1. Mg4SiGeO8 (P3m1): r²SCAN50 theoretical min. direct gap 9.445 eV
2. Cd3S2Te4Zn3 (Cm): TASK theoretical min. direct gap 1.394 eV